DFT results

With r2SCAN+U, we obtain for Ba7Cu4Ir4SbO24 (space group P1) (remark: the magnetic order is undecided) a net magnetic moment of 0.00 μB per atom.

Calculations on NaRh₅In₄ (space group #12) with PBEsol yield a net magnetic moment of 0.00 μB per atom.

With HSE06+D3, we obtain for CdZnGe2N4 (space group Pc) a net magnetic moment of 0.00 μB per atom.

With r2SCAN, we obtain for RbY₂₀Ge₁₈Te₂ (space group #65) a net magnetic moment of 0.00 μB per atom.

Calculations on Ag₆Be₃Sn₂MoTe₁₁Br (space group #8) with r2SCAN+rVV10 (remark: the magnetic order is undecided) yield a net magnetic moment of 0.12 μB per atom.

With HSE06, we obtain for nickel stannate (space group #33) a net magnetic moment of 0.00 μB per atom.

Calculations on YAu2Ga (space group Cmcm) with revTPSS yield a net magnetic moment of 0.00 μB per atom.

With r2SCAN, we obtain for Hf₃C₂Bi₂ (space group #166) a net magnetic moment of 0.00 μB per atom.

With HSE06, we obtain for Be₂GeO₄ (space group #122) a net magnetic moment of 0.00 μB per atom.

Calculations on Co2SbTe (space group P-6m2) with r2SCAN+rVV10 yield a net magnetic moment of 0.67 μB per atom.

Calculations on Mg₃Pt (space group #194) with r2SCAN yield a net magnetic moment of 0.00 μB per atom.

Calculations on W₁₄Os₃Ir₁₅ (space group #11) with r2SCAN yield a net magnetic moment of 0.00 μB per atom.

Calculations on KGa₂AsS₂ (space group #115) with r2SCAN+rVV10 yield a net magnetic moment of 0.00 μB per atom.

Calculations on Ba₃GeI₂ (space group #12) with HSE06 yield a net magnetic moment of 0.00 μB per atom.

With r2SCAN, we obtain for Ti9Si12Se2S (space group I-4m2) a net magnetic moment of 0.00 μB per atom.

With r2SCAN, we obtain for ScCu3Al2 (space group P6/mmm) a net magnetic moment of 0.00 μB per atom.